## In4 N3 P1 [R3m]
PET-OMat-S (machine-learned potential) results
V/N: 18 Å^3/atom